Task: estimate the r2SCAN+rVV10 result for the (110) surface of Cl6Cs2FeLi in #225 (10.6 Å thick film) (remark: not the ground state; doubtful: it includes the strain energy of another functional's geometry).
Answer: surface energy 0.3 J/m2

Task: estimate the PET-MAD-S 1.6 (machine-learned potential) result for the (001) surface of ordered Cs0.2Rb0.8Br in #71 (12.2 Å thick film).
Answer: surface energy 0.2 J/m2

Task: estimate the PET-MAD-S 1.6 (machine-learned potential) result for the (001) surface of Pd8CuSi2 in Immm (17.1 Å film).
Answer: surface energy 1.5 J/m2

Task: estimate the r²SCAN result for the (10-11) surface of AgPd2Y4 in #166 (8.4 Å thick film).
Answer: surface energy 1.0 J/m2

Q: What does HSE06 give for the (001) surface of C4Hf5N in #87 (9.2 Å thick film) (remark: doubtful: it includes the strain energy of another functional's geometry)?
A: The surface energy is 1.8 J/m2.

Task: estimate the LDA result for the (100) surface of CaCl6CsMn in #5 (6.9 Å thick film) (remark: doubtful: it includes the strain energy of another functional's geometry).
Answer: surface energy 0.2 J/m2

Q: What does HSE06 give for the (101) surface of Rh4Ni in I4/m (9.4 Å film) (remark: doubtful: it includes the strain energy of another functional's geometry)?
A: The surface energy is 2.6 J/m2.

Task: estimate the HSEsol result for the (11-20) surface of CdS in #160 (4.1 Å thick film) (remark: doubtful: it includes the strain energy of another functional's geometry).
Answer: surface energy 0.4 J/m2